When Al2Ga2ScN5 (R3m, no. 160) (+1% biaxial strain in the (0001) plane) is calculated with GGA-PBEsol, the lowest optical-branch frequency at the BZ center (negative for an imaginary mode) is 67.21 cm^-1.
When BiTeF (P3m1) (-0.8% uniaxial strain along [11-20]) is calculated with HSE06+D3, the computed bandgap is 1.80 eV.
When Al2SrC2 (P-3m1, no. 164) (+1.6% biaxial strain in the (0001) plane) is calculated with HSE, the computed bandgap is 1.15 eV.
We ran GGA-PBEsol on V6CN5 (P-3m1) and found that its c33 is 548.6 GPa, its c44 is 215.0 GPa, its Poisson's ratio (Hill) is 0.265, its longitudinal wave speed cL in a polycrystal is 9.673 km/s, its transverse sound velocity vt of the polycrystalline aggregate is 5.472 km/s and its Debye temperature derived from elastic moduli is 887.8 K.
When Ga6AuLa (P4/mmm, no. 123) (+1% biaxial strain in the (100) plane) is calculated with r2SCAN+rVV10, the electronic density of states near the Fermi level (within about 0.2 eV) is 0.250 states/eV per atom.
We ran GGA-PBEsol on SnAg2Cl6 (R-3, no. 148) (remark: without LO-TO splitting) and found that its highest optical phonon frequency at Γ is 284 cm^-1.
We ran r²SCAN on PbY3C (Pm-3m, no. 221) and found that its electronic density of states near the Fermi level (within about 0.2 eV) is 0.435 states/eV per atom.
When Rh2Re (Immm, no. 71) is calculated with r2SCAN+SOC, the electronic density of states near the Fermi level (within about 0.2 eV) is 0.846 states/eV per atom and the mean Fermi velocity ⟨vF⟩ is 4.603 10⁵ m/s.